Calculated properties

Q: What does HSE give for Ti4Ge3SiO16 [P-42m] (temperature: 300)?
A: The lattice part of the thermal conductivity parallel to c at 300 K (Boltzmann transport theory, HSE06 hybrid DFT) is 15.15 W/(m·K).